| crystal | case | method | remark | result |
|---|---|---|---|---|
| S_Sn point defect in suspended monolayer 1T-SnS2 | - | dielectric-dependent range-separated hybrid r²SCAN | such values missed their lab check | (1−/0) level relative to the valence band maximum 2.88 eV; (1−/0) level's depth below the conduction band minimum 0.71 eV; absolute (0/-1) transition level (vacuum level = 0) -5.15 eV; (2−/1−) level relative to the valence band maximum 3.35 eV; (2−/1−) level's depth below the conduction band minimum 0.23 eV; absolute (-1/-2) transition level (vacuum level = 0) -4.67 eV |
| Hf0.5Zr0.5O2 (polar orthorhombic Pca2₁) doped with Gd on 6.25% of the cation sublattice and charge-balanced by vacancies on 1.56% of O sites | zero external stress, random alloy modelled by one Hf15Zr15Gd2O63 SQS | DFT (PBEsol) | - | mean static k value at fixed strain 24.4; κ along the long axis a (static, fixed strain) 21.2; static dielectric constant along b at fixed strain 26.1; εcc(0) at fixed strain, c being the polar axis 25.8 |